DFT results

rev-vdW-DF2 predicts that CO adsorbed on Ir(211) precovered with 9.1 O per nm² (1.09 nm² cell) (remark: the layer has a lower arrangement that the search missed; the search may have missed a lower arrangement of the layer) has a shortest C–Ir bond length between adsorbate and surface of 1.87 Å and a length of the C–O bond in the adsorbed state of 1.15 Å.